Formula, Symmetry, System, Theory, Remark, Result
Nb4W3, -, "(0001) slab, ≈13-Å-thick layer, film plane {111} in the underlying cubic frame, outermost W exchanged for Mo", mBEEF, doubtful, density of states within about 0.2 eV of the Fermi level 0.767 states/eV per atom
orthorhombic Sc4AsSb3, "Cmmm, #65", -, r²SCAN+SOC, -, density of states within about 0.4 eV of the Fermi level 0.166 states/eV per atom